Calculated properties

## Al$_{2}$CaZn$_{2}$ [P4/nmm, #129], point defect Sn$_{\mathrm{Zn}}$ (5-fold site), doped with 25% tin
optB88-vdW results
N(E) within ~0.4 eV of E$_{F}$: 0.290 states/eV per atom

## B$_{4}$Mo$_{2}$Ti$_{3}$W [Amm2, #38], neutral point defect Mo$_{\mathrm{Ti}}$ (12-fold site), 30-atom host supercell
OFR2 results
N(E) within ~0.4 eV of E$_{F}$: 0.343 states/eV per atom

## Ba$_{2}$Ga$_{4}$MgZn$_{3}$ [C222, #21], point defect Co$_{\mathrm{Zn}}$ (5-fold site), 1/9 substitution
r²SCAN results
N(E) within ~0.4 eV of E$_{F}$: 0.553 states/eV per atom

## AgCaF$_{4}$ [I4/mcm, #140]
MS0 results
remark: doubtful: the average over energy may be far from the value at the Fermi level itself, and can even change the other way
N(E) within ~0.4 eV of E$_{F}$: 0.444 states/eV per atom

## Al$_{4}$PdSi [I4$_{1}$/amd, #141]
HSE06 results
N(E) within ~0.4 eV of E$_{F}$: 0.213 states/eV per atom

## Mo$_{2}$S$_{4}$V [P$\bar{1}$, #2]
PBEsol results
N(E) within ~0.4 eV of E$_{F}$: 0.534 states/eV per atom
highest spin magnetic moment among all atomic sites: 1.368 μB

## Ti2PtPdGa2 [P-6m2], Ge substituting for Ga (next to 3 Pd, 2 Pt and 6 Ti), 1 in 12
r2SCAN+SOC results
N(E) within ~0.4 eV of E$_{F}$: 0.647 states/eV per atom

## CuHf$_{4}$Si [P4/mcc, #124], point defect Nb$_{\mathrm{Hf}}$, 1/16 substitution
r²SCAN results
N(E) within ~0.4 eV of E$_{F}$: 0.858 states/eV per atom